Simulation summary

amorphous In-Ga-Zn oxide (In:Ga:Zn = 3:1:1), In atom (bonded to 6 O; 3.52 Å from the defect) at an O vacancy holding one H (charge -1; as H on metal; the missing O was bonded to 2 In and 2 Zn; nearest metals Zn at 1.7 Å, In at 2.2 Å, Zn at 2.3 Å, In at 2.6 Å and Zn at 3.7 Å)
functional: LAK on r²SCAN geometries
remark: such values missed their lab check, which had only other elements; a learned potential made the glass; it may ionize in a larger cell; metals trap two of the electrons, and in HSE06 such forms are almost never as stable as charge +1; the sign means little, as η is near 1
¹¹⁵In C_Q: 175 MHz

monoclinic HfO2 (space group P21/c), Si on Hf's site next to Zr on Hf's site, charge -1, spin 1/2, about C1 symmetry, nucleus: Zr with 7 O at 2.09 to 2.22 Å, part of the defect, 3.33 Å from the atom with the most spin
functional: r²SCAN on HSE06 geometries
remark: the isotropic part is numerically unsure by about 3 MHz; the isotropic part lacks core polarization; in a test radical the isotropic part was over 25% off the all-electron value
isotropic component of the ⁹¹Zr hyperfine tensor: 2.98 MHz

amorphous Ga-Zn oxide (Ga:Zn = 5:1), Zn atom (bonded to 4 O; 2.65 Å from the defect) at an O vacancy holding one H (charge -1; as H on metal; the missing O was bonded to 3 Ga; nearest metals Ga at 1.9 Å, Ga at 2.0 Å, Ga at 2.5 Å, Ga at 2.9 Å and Zn at 3.0 Å)
functional: LAK on r²SCAN geometries
remark: such values missed their lab check; a learned potential made the glass; metals trap two of the electrons; includes a lasting rearrangement of the glass
⁶⁷Zn quadrupolar coupling constant C_Q: -19.1 MHz

a-SiO2 surface at a coverage of 4.1 OH/nm², band of the O-H stretch of weakly hydrogen-bonded OH bonded to Hf and Si (one mode per cell) at the reacting site before the step O-H* + (O)2HfCl2* → (O)3HfCl* + HCl (earlier: HfCl4 binds at O-H and loses Cl as HCl, then the grafted group loses Cl as HCl to another O-H), 1.5 nm² cell
functional: rev-vdW-DF2
remark: one small patch, and a learned potential made the glass
d_avg of the bonds involved in the stretching mode: 0.983 Å

cubic BAs (space group F-43m, #216), Fe_i, charge +1, 3 unpaired electrons, no free-carrier scattering, 1e20 defects/cm³
functional: PBEsol (partly with r²SCAN force constants) + T-matrix and Boltzmann transport
remark: the same calculation in r2SCAN missed its lab check on dopants that give free carriers; leaves out scattering by the defect's spin or reorientation; rough, as its electronic state depends on the k-points; sensitive to a small gap between the defect's levels
mean phonon scattering rate at 1.5 THz due solely to defect-induced IFC changes: 0.15 ns⁻¹
mean phonon scattering rate at 2 THz due solely to defect-induced IFC changes: 0.56 ns⁻¹
mean phonon scattering rate at 3 THz due solely to defect-induced IFC changes: 5.0 ns⁻¹
mean phonon scattering rate at 4 THz due solely to defect-induced IFC changes: 57 ns⁻¹
mean phonon scattering rate at 6 THz due solely to defect-induced IFC changes: 66 ns⁻¹
mean phonon scattering rate at 8 THz due solely to defect-induced IFC changes: 63 ns⁻¹

clean Si(111)-2×2 with adatoms, reaction SiF4(g) → SiF3* + F* (dissociative adsorption; SiF3 goes to the Si rest atom and F to the Si adatom) at an adatom and the nearest rest atom (bare Si and bare Si), 1.54 nm² cell
functional: rev-vdW-DF2//r²SCAN+rVV10
remark: r2SCAN+rVV10 missed its lab check on barriers
forward barrier from the adsorbed state: 0.15 eV
barrier height measured from the separated reactants: -0.11 eV
reverse barrier: 1.53 eV
effective activation barrier E_eff (maximum height of any state above any preceding state): 0.15 eV

rhombohedral Bi3SbTe6 (space group R-3m, #166), Li_i, an ordered alloy, with the pure elements as reservoirs
functional: HSE06
remark: a lower state may be missing; not checked against measurements
defect formation energy E^f for a mid-gap Fermi level: -1.35 eV
energetically most favorable charge state, Fermi level halfway between VBM and CBM: 1 e
formation energy at the VBM for charge state +1: -1.71 eV

cubic RuSi (space group Pm-3m, #221), Cd_Ru
functional: r2SCAN
remark: not checked against measurements; may not be converged with the cell's size
defect formation energy of dissolved Cd, chemical potentials fixed by bulk Cd and bulk Ru: 5.13 eV

non-crystalline In–Ga–Zn oxide with [In]:[Ga]:[Zn] = 1:3:2, O atom (bonded to 2 Ga and 1 Zn at 1.83 to 2.00 Å), defect-free, quenched sample 8
functional: LAK on r²SCAN geometries
remark: such values missed their lab check; a learned potential made the glass
¹⁷O quadrupole coupling C_Q (eQV_zz/h): -4.03 MHz

3C-SiC (space group F-43m), B on C's site next to B on C's site, 3C polytype, charge -1, spin 1/2, about C2v symmetry, nucleus: Si with 3 C at 1.89 to 1.90 Å and 1 B at 1.92 Å, 1.92 Å from the atom with the most spin, mean of 4 alike
functional: DD-PBE0 on HSE06 geometries
spin-up minus spin-down electron count in the atom's Voronoi cell: 0.002 electrons

the gas-phase ligand exchange MoCp2Cl2 + AlH3 → MoHCpCl2 + AlH2Cp
functional: r²SCAN-D4//ωB97X-D3(BJ)
remark: not checked against measurements
enthalpy of the singlet transition state for step 1 of 2 relative to the separated reactants at 298 K: 58.4 kJ mol⁻¹

outward diffusion of N on Si-terminated TiSi2 (C49) (021), axes a < c < b, 1.2 N atoms/nm², from its most stable site 2.37 to 4.73 Å deep to that up to 2.37 Å deep
functional: rev-vdW-DF2 + harmonic transition-state theory
remark: not checked against measurements; the real surface would probably be partly covered by its own adatoms
base-10 logarithm of the rate constant in s⁻¹ at 200 °C: 1.8
base-10 logarithm of the rate constant in s⁻¹ at 300 °C: 3.8
base-10 logarithm of the rate constant in s⁻¹ at 400 °C: 5.1

amorphous In-Zn mixed oxide with a molar In-to-Zn ratio of 1:3, Zn atom (bonded to 3 O; 3.94 Å from the defect) at an O vacancy holding one H (charge +1; as H on metal; the missing O was bonded to 1 In and 3 Zn; nearest metals Zn at 1.8 Å, In at 2.1 Å, Zn at 2.5 Å, Zn at 2.6 Å and Zn at 2.9 Å)
functional: r2SCAN
remark: not checked against measurements; a learned potential made the glass; without the cell's charged background, about 0.2 eV higher per unit of positive charge; with the core hole its sign may differ
initial-state Zn 1s core-level binding energy shift relative to the Zn average in the defect-free film: 1.04 eV
ΔEB(Zn 1s, initial state) with respect to the same site in the defect-free cell: 0.12 eV

aqueous conversion of [Te(C4H4O6)(OH)2] (seesaw, singlet, ligand bound by 1 alcohol O and 1 carboxyl O, protonated at alcohol O and carboxyl O) to [Te(C4H4O6)(OH)2(H2O)] (square pyramidal, singlet, ligand bound by 1 alcohol O and 1 carboxyl O, protonated at alcohol O and carboxyl O), balanced by liquid water; ligand, in any protonation state: L-tartrate
functional: ωB97M-V/SMD//B3LYP-D4 with no outer waters
remark: not checked against measurements
standard Gibbs free energy change at 25 °C: 10.8 kJ mol⁻¹

(0001) LaF3, top La atom (originally bonded to 9 F) carrying 2 SCH3 (the surface has 2 F fewer), 1.33 nm² cell
functional: r²SCAN+rVV10
net Bader charge on the La atom: 2.30 e
total Bader charge of the ligands: -1.28 e
displacement of the La atom away from the surface: 0.00 Å
shortest bond length between the La atom and the surface: 2.41 Å
residual coordination number of the La atom to the surface: 8

monoclinic ZrO2, Zn_Zr, charge -1, spin 1/2, about C1 symmetry, nucleus: O with 1 Zn at 2.00 Å and 2 Zr at 2.02 to 2.08 Å, 2.72 Å from the atom with the most spin
functional: HSE06
remark: this charge is never the stable one
net p-electron spin within the atom's projector augmented-wave sphere: 0.031 electrons

gas-phase dissociative ionization e⁻ + SnCl2(NMe2)2 → SnCl2(NMe2) + NMe2⁺ (rearranged) + 2 e⁻
functional: ωB97M-V//ωB97X-D3(BJ)
remark: not checked against measurements
thermodynamic threshold energy at 0 K: 7.90 eV

amorphous Ga-Zn mixed oxide with a molar Ga-to-Zn ratio of 1:5, O atom (bonded to 1 Ga and 2 Zn; 2.64 Å from the defect) at an O vacancy holding two H (charge 0; as two H on metals; the missing O was bonded to 1 Ga and 3 Zn; nearest metals Zn at 1.6 Å, Ga at 2.0 Å, Zn at 2.2 Å, Zn at 2.3 Å and Ga at 3.3 Å)
functional: r2SCAN
remark: such values missed their lab check; a learned potential made the glass
¹⁷O quadrupole coupling C_Q (eQV_zz/h): 5.72 MHz
asymmetry parameter of the nuclear quadrupole interaction: 0.07

additional Cl atom in a-Ta50C25N25, in one cell, at the most stable site, with nearby atoms Ta 2.40, Ta 2.44, C 2.56, Ta 2.63, C 2.75 Å away, without zero-point energy
functional: RPBE on rescaled r²SCAN geometries
remark: not checked against measurements; the glass itself settled at a site, which makes this unsure; a most stable site has a host atom moved to another place, and a lower one may have been missed; a learned potential made the glass
incorporation energy per atom at the most stable site (Cl2 gas reference): -0.34 eV

α-Al2O3 (space group R-3c), F on O's site next to Zr on Al's site, charge -1, spin 1/2, about C1 symmetry, nucleus: Al with 1 F at 1.73 Å and 5 O at 1.88 to 1.98 Å, 3.1 Å from the atom with the most spin
functional: DD-PBE0 on HSE06 geometries
²⁷Al quadrupolar coupling constant: -7.48 MHz
spin-up minus spin-down electron count in the atom's Voronoi cell: 0.038 electrons

tetragonal WSi2 (space group I4/mmm, #139), Zr_W
functional: r2SCAN
Bader charge on Zr: 1.16 e
magnetic moment on the Zr atom: 0 μB
V_rel: 7.6 Å^3
shortest Zr-Si interatomic distance: 2.63 Å
shortest Zr-W interatomic distance: 3.24 Å

bare (111) face of Cu2O, O atom (bonded to H and C; donating 2 H bonds to O) of intact adsorbed acetylacetone (enol), coverage 0.81 per nm²
functional: r²SCAN ΔSCF on r²SCAN+rVV10 geometries
remark: not checked against measurements; another termination may be more stable; the surface is metastable, as it has a lower form; includes a rearrangement of the slab
initial-state part of the O 1s shift (relative to O bonded to H and C in gaseous Hacac): 1.58 eV

pristine Ni(111), ordered monolayer of the phosphonic acid C11H23O3P (R-PO(OH)2 → RPO3H* + ½ H2, R = undec-10-enyl)
functional: optB88-vdW on rev-vdW-DF2 geometries
remark: this kind of calculation missed its lab check
surface coverage that minimizes the energy per molecule (out of 3.21, 3.85 and 4.81): 4.81 molecules/nm²

Ag diffusion in bulk Ru
functional: PBEsol
remark: the same calculation in r2SCAN missed its lab check
Arrhenius activation energy for diffusion, including any point-defect formation term: 5.11 eV